DFT results

When Mn3Si in Fm-3m (-1% uniaxial strain along [111]) is calculated with DFT-PBEsol (remark: doubtful), the density of states within about 0.2 eV of the Fermi level is 0.997 states/eV per atom, the mean Fermi velocity is 1.800 10⁵ m/s, the spin polarisation near the Fermi level is 71.82 %, the largest spin moment on one atom is 2.207 μB, the magnetocrystalline anisotropy (positive for an easy axis) is 0.002 meV/atom and the magnetocrystalline anisotropy per volume (positive for an easy axis) is 0.037 MJ/m³. Experimentally, unstrained Mn3Si (DO3, Fm-3m) has an ordered moment of 1.72 μB (for Mn, B site).
We ran optPBE-vdW on TaMo8 in I4/mmm and found that its density of states within about 0.2 eV of the Fermi level is 0.578 states/eV per atom.
When Ta2Se3 in P21/m (-0.75% biaxial strain in the (100) plane) is calculated with MS-PBEl, the density of states within about 0.2 eV of the Fermi level is 0.398 states/eV per atom.
We ran BLYP+SOC on SbNiF6 in R-3 and found that its density of states within about 0.2 eV of the Fermi level is 0.250 states/eV per atom, its largest spin moment on one atom is 1.453 μB and its largest orbital moment on one atom, in size is 0.130 μB.
When NbNi5 in C2/m is calculated with DFT (r2SCAN), the density of states within about 0.2 eV of the Fermi level is 0.789 states/eV per atom.
We ran AM05 on Co2PtNi3 in P3m1 and found that its density of states within about 0.2 eV of the Fermi level is 1.249 states/eV per atom, its spin polarisation near the Fermi level is -72.72 % and its largest spin moment on one atom is 1.752 μB.
We ran DFT (r2SCAN) on La4Ge2SSe in Cmmm and found that its density of states within about 0.2 eV of the Fermi level is 0.240 states/eV per atom.
When MoMnCo6 in P-6m2 is calculated with DFT (r2SCAN) (remark: doubtful), the density of states within about 0.2 eV of the Fermi level is 0.964 states/eV per atom, the spin polarisation near the Fermi level is -21.38 % and the largest spin moment on one atom is 3.385 μB.
We ran DFT-PBEsol on Mo2GaC in C2/m and found that its density of states within about 0.2 eV of the Fermi level is 0.565 states/eV per atom and its energy relative to the P63/mmc structure is 48.43 meV/atom.
When HfZnBi in I4/mmm (applied [110]–[001] shear of +1.5%) is calculated with DFT (r2SCAN), the density of states within about 0.2 eV of the Fermi level is 0.433 states/eV per atom, the energy relative to the unstrained cell is 0.598 meV/atom and the shear stress is 0.574 GPa.
When LiZrPd2 in P6_3/mmc is calculated with WC, the density of states within about 0.2 eV of the Fermi level is 0.503 states/eV per atom.
We ran SG4 on Tl2AsBi in I-42d and found that its density of states within about 0.2 eV of the Fermi level is 0.178 states/eV per atom.
We ran r2SCAN+rVV10 on Zr2AlO in P6_3/mmc (constrained to the Ti2AlO lattice) and found that its density of states within about 0.2 eV of the Fermi level is 0.457 states/eV per atom.
When GaGeBi2 in Fm-3m is calculated with rMS-RPBEl (remark: doubtful), the density of states within about 0.2 eV of the Fermi level is 0.597 states/eV per atom and the mean Fermi velocity is 9.970 10⁵ m/s.
We ran WC on LaAu4In3 in P4/mmm and found that its density of states within about 0.2 eV of the Fermi level is 0.494 states/eV per atom.
We ran DFT (LDA) on B20 nickel monosilicide and found that its density of states within about 0.2 eV of the Fermi level is 0.337 states/eV per atom.